Calculations on the reaction Mo(CO)(NO)* → Mo(NO)* + CO* on Mo(321) with r²SCAN+rVV10//rev-vdW-DF2 (remark: the same calculation in rev-vdW-DF2 missed its lab check; a lower path, on which other bonds change too, may exist) yield a reaction barrier measured from the adsorbed reactant of 0.85 eV.
Calculations on EtCp adsorbed on Ir(111) with RPBE//rev-vdW-DF2 (remark: the same calculation in rev-vdW-DF2 missed its lab check) yield a formation energy (reference species: CH4(g), H2(g)) of 7.35 eV.
Calculations on an I atom occupying a C lattice site in 4H-SiC (4H phase, defect on the C h site, charge state +3, without free-carrier scattering, orientationally averaged) with r²SCAN + T-matrix and Boltzmann transport (remark: this method missed its lab check on dopants that give free carriers; the defect's scattering is probably a little low; rough, as it's largely extrapolated to long waves) yield a κ_lat(300 K) at a defect concentration of 1×10²¹ cm⁻³ of 44.6 W/(m K).
With r²SCAN+rVV10, we obtain for the reaction MoF6 → MoF5* + F* on Ru(0001), with a quarter layer of O in hcp hollows (2×2) (1.01 nm² cell) (remark: not checked against measurements; a structure isn't fully relaxed) a reaction energy before product desorption, relative to the separated reactants, with the surface annealed of -1.95 eV.